* Tm5Pb3Ge (P63/mcm): anisotropic Eliashberg theory in r²SCAN r2SCAN superconducting critical temperature from the anisotropic Eliashberg equations 0.5 K
* BiTh3Te2 (#164): anisotropic Eliashberg theory in r²SCAN r2SCAN superconducting critical temperature from the anisotropic Eliashberg equations 0.0 K
* Y2NbRu2 (#43): anisotropic Eliashberg theory in r²SCAN r2SCAN superconducting critical temperature from the anisotropic Eliashberg equations 6.1 K
* Tb2InGe2 (#127): anisotropic Eliashberg theory in r²SCAN r2SCAN superconducting critical temperature from the anisotropic Eliashberg equations 2.0 K
* Tm3Os (#62): anisotropic Eliashberg theory in r²SCAN r2SCAN superconducting critical temperature from the anisotropic Eliashberg equations 0.2 K
* ZrNb2C3 (#164): anisotropic Eliashberg theory in r²SCAN r2SCAN superconducting critical temperature from the anisotropic Eliashberg equations 8.4 K
* Mo2TcGe (P42/mmc): anisotropic Eliashberg theory in r²SCAN r2SCAN superconducting critical temperature from the anisotropic Eliashberg equations 3.6 K
* LiMo3N4 (#160): anisotropic Eliashberg theory in r²SCAN r2SCAN superconducting critical temperature from the anisotropic Eliashberg equations 9.0 K
* La2Pd5Au12 (#166): anisotropic Eliashberg theory in r²SCAN r2SCAN superconducting critical temperature from the anisotropic Eliashberg equations 0.0 K
* HoRh4B4 (P42/nmc): anisotropic Eliashberg theory in r²SCAN r2SCAN superconducting critical temperature from the anisotropic Eliashberg equations 13.5 K; vs observed: HoRh4B4 (B4LuRh4 type, Ccce): superconducting temperature 1.4 K
* HfNb5Mo6 (#123): anisotropic Eliashberg theory in r²SCAN r2SCAN superconducting critical temperature from the anisotropic Eliashberg equations 5.0 K
* CaYAl6 (#123): anisotropic Eliashberg theory in r²SCAN r2SCAN superconducting critical temperature from the anisotropic Eliashberg equations 0.1 K
* LiMgTi2TaC2O3 (#160): anisotropic Eliashberg theory in r²SCAN r2SCAN superconducting critical temperature from the anisotropic Eliashberg equations 0.6 K
* Hf6Se2S (#164): anisotropic Eliashberg theory in r²SCAN r2SCAN superconducting critical temperature from the anisotropic Eliashberg equations 0.0 K
* CaZn2 (P63/mmc): anisotropic Eliashberg theory in r²SCAN r2SCAN superconducting critical temperature from the anisotropic Eliashberg equations 0.4 K
* epsilon-Cu3Sn (#59): anisotropic Eliashberg theory in r²SCAN r2SCAN superconducting critical temperature from the anisotropic Eliashberg equations 0.0 K; vs observed: Cu3Sn (phase not stated): superconducting temperature 1.31 K
* Zr5O2N (#15): anisotropic Eliashberg theory in r²SCAN r2SCAN superconducting critical temperature from the anisotropic Eliashberg equations 1.4 K
* DyMgSn (#139): anisotropic Eliashberg theory in r²SCAN r2SCAN superconducting critical temperature from the anisotropic Eliashberg equations 0.0 K
* Zr2BeAl3 (#194): anisotropic Eliashberg theory in r²SCAN r2SCAN superconducting critical temperature from the anisotropic Eliashberg equations 0.0 K
* Tm3Pt4 (#148): anisotropic Eliashberg theory in r²SCAN r2SCAN superconducting critical temperature from the anisotropic Eliashberg equations 0.0 K
* NbTc2Ge (#225): anisotropic Eliashberg theory in r²SCAN r2SCAN superconducting critical temperature from the anisotropic Eliashberg equations 0.0 K
* Cu5HgSn2Te4Se4 (#111): anisotropic Eliashberg theory in r²SCAN r2SCAN superconducting critical temperature from the anisotropic Eliashberg equations 0.0 K
* Ti2SiC MAX phase: anisotropic Eliashberg theory in r²SCAN r2SCAN superconducting critical temperature from the anisotropic Eliashberg equations 0.7 K
* Mo3C2 (Fddd): anisotropic Eliashberg theory in r²SCAN r2SCAN superconducting critical temperature from the anisotropic Eliashberg equations 16.1 K; vs observed: Mo3C2 (complex hexagonal, P63/mmc): superconducting temperature 9 K (transition midpoint, quenched, sensitive to quench severity)